Simulation summary

Task: estimate the LAK on r²SCAN geometries result for an In atom (neighbours O at 2.03, 2.09, 2.21 and 2.22 Å; nearest metal In at 3.04 Å; 2.26 Å from the defect) at an O vacancy (charge +1; the missing O was bonded to 4 In; nearest metals In at 2.2 Å, In at 2.3 Å, In at 2.5 Å, In at 2.5 Å and Ga at 3.5 Å) in underdense amorphous InGaZnO4 of density 5.53 g/cm³ (remark: a learned potential made the glass; this form is never the stable one in HSE06).
Answer: s-orbital spin population in the atom's PAW sphere 0.052 electrons, on-site p spin magnetisation within the PAW radius 0.045 electrons and spin-up minus spin-down d occupation in the atom's PAW sphere 0.009 electrons

Task: estimate the DFT (r2SCAN) result for a Ga atom (neighbours O at 1.89, 1.94, 1.99 and 2.04 Å; nearest metal Ga at 2.94 Å; 2.64 Å from the defect) with the most spin in its sphere at an O vacancy holding one H (charge 0; as H on metal; the missing O was bonded to 3 Ga; nearest metals Ga at 1.8 Å, Ga at 2.0 Å, Ga at 2.6 Å, Ga at 2.7 Å and Ga at 3.0 Å) in amorphous Ga2O3 (remark: a learned potential made the glass; it may ionize in a larger cell; this form is never the stable one in HSE06).
Answer: s-orbital spin population in the atom's PAW sphere 0.136 electrons, on-site p spin magnetisation within the PAW radius 0.072 electrons and spin-up minus spin-down d occupation in the atom's PAW sphere 0.007 electrons

Q: What does HSE06 on r²SCAN geometries give for a Ga atom (neighbours O at 1.87, 1.93, 1.97, 2.00 and 2.02 Å; nearest metal Ga at 2.80 Å; 5.02 Å from the defect) at an O vacancy (charge +1; the missing O was bonded to 4 Zn; nearest metals Zn at 1.7 Å, Zn at 1.7 Å, Zn at 2.2 Å, Zn at 3.2 Å and Zn at 3.3 Å) in amorphous gallium-zinc oxide (1:2 Ga:Zn) (remark: a learned potential made the glass; the structure isn't a minimum in HSE06; this form is never the stable one in HSE06)?
A: The s-orbital spin population in the atom's PAW sphere is 0.002 electrons, the on-site p spin magnetisation within the PAW radius is 0.002 electrons and the spin-up minus spin-down d occupation in the atom's PAW sphere is 0.001 electrons.

Task: estimate the HSE06 on r²SCAN geometries result for an In atom (neighbours O at 2.09, 2.13, 2.15, 2.24, 2.26 and 2.31 Å; nearest metal In at 3.25 Å; 3.88 Å from the defect) at an O vacancy (charge +1; the missing O was bonded to 1 In, 1 Ga and 1 Zn; nearest metals Ga at 1.7 Å, Zn at 2.0 Å, In at 2.1 Å, In at 3.2 Å and Zn at 3.5 Å) in amorphous In-Ga-Zn-O (In:Ga:Zn = 2:3:1) (remark: a learned potential made the glass; this form is never the stable one in HSE06).
Answer: s-orbital spin population in the atom's PAW sphere 0.002 electrons, on-site p spin magnetisation within the PAW radius 0.001 electrons and spin-up minus spin-down d occupation in the atom's PAW sphere 0.001 electrons